First-principles data

1. MgCd<sub>7</sub>S<sub>5</sub>Se<sub>3</sub> (P3m1): r2SCAN D<sub>calc</sub> 4.748 g/cm3, mean nearest-neighbour (NN) spacing 2.549 Å, unit-cell parameter a 4.213 Å, unit cell dimension c 27.49 Å, average nearest-neighbor distance at the 4-coordinate Cd site 2.586 Å
2. Ni<sub>3</sub>Rh<sub>3</sub>Al<sub>2</sub> (Pmmm): r2SCAN D<sub>calc</sub> 9.012 g/cm3, mean nearest-neighbour (NN) spacing 2.507 Å, unit-cell parameter a 2.987 Å, unit-cell parameter b 4.055 Å, unit cell dimension c 8.195 Å, average nearest-neighbor distance at the 12-coordinate Ni site 2.639 Å
3. AsVO4 (I41/a): r2SCAN D<sub>calc</sub> 4.924 g/cm3, mean nearest-neighbour (NN) spacing 1.814 Å, unit-cell parameter a 4.869 Å, unit cell dimension c 10.80 Å, average nearest-neighbor distance at the 8-coordinate As site 2.249 Å
4. CaCd<sub>2</sub>S<sub>3</sub> (C2/m): PBEsol D<sub>calc</sub> 4.861 g/cm3, mean nearest-neighbour (NN) spacing 2.699 Å, unit-cell parameter a 6.729 Å, unit-cell parameter b 11.66 Å, unit cell dimension c 6.672 Å, conventional-cell β 109.5 degrees
5. Li<sub>2</sub>SnF<sub>6</sub> (R3): PBEsol D<sub>calc</sub> 3.794 g/cm3, mean nearest-neighbour (NN) spacing 1.989 Å, unit-cell parameter a 5.199 Å, unit cell dimension c 13.83 Å, average nearest-neighbor distance at the 6-coordinate Sn site 1.990 Å
6. Ir<sub>2</sub>SnB<sub>2</sub> (I4/mmm): r2SCAN D<sub>calc</sub> 13.44 g/cm3, mean nearest-neighbour (NN) spacing 2.298 Å, unit-cell parameter a 3.279 Å, average nearest-neighbor distance at the 8-coordinate Sn site 2.815 Å
7. Mg2SnS2Te (P3m1): r2SCAN D<sub>calc</sub> 4.375 g/cm3, mean nearest-neighbour (NN) spacing 2.736 Å, unit-cell parameter a 3.961 Å, unit cell dimension c 10.03 Å, average nearest-neighbor distance at the 6-coordinate Mg site 2.754 Å
8. HfSn<sub>3</sub>O<sub>8</sub> (C2/m): r2SCAN D<sub>calc</sub> 7.496 g/cm3, mean nearest-neighbour (NN) spacing 2.062 Å, unit-cell parameter a 9.562 Å, unit-cell parameter b 6.421 Å, unit cell dimension c 4.781 Å, conventional-cell β 90.16 degrees
9. Nb3Ta5 (P4/mmm): r2SCAN D<sub>calc</sub> 13.62 g/cm3, mean nearest-neighbour (NN) spacing 2.855 Å, unit-cell parameter a 3.304 Å, unit cell dimension c 13.22 Å, average nearest-neighbor distance at the 8-coordinate Nb site 2.857 Å
10. Zr<sub>2</sub>ZnO (Cmcm): r2SCAN D<sub>calc</sub> 7.109 g/cm3, mean nearest-neighbour (NN) spacing 2.323 Å, unit-cell parameter a 3.240 Å, unit-cell parameter b 17.50 Å, unit cell dimension c 4.347 Å, mean first-shell distance at the Zr site 2.293 Å
11. Rh<sub>7</sub>Au (Fm-3m): r2SCAN D<sub>calc</sub> 13.44 g/cm3, mean nearest-neighbour (NN) spacing 2.716 Å, unit-cell parameter a 7.682 Å, average nearest-neighbor distance at the 12-coordinate Au site 2.716 Å
12. Zn<sub>2</sub>Pb<sub>5</sub>S<sub>5</sub>Se<sub>2</sub> (Cm): r2SCAN D<sub>calc</sub> 6.517 g/cm3, mean nearest-neighbour (NN) spacing 2.569 Å, unit-cell parameter a 17.71 Å, unit-cell parameter b 4.095 Å, unit cell dimension c 10.80 Å, conventional-cell β 105.0 degrees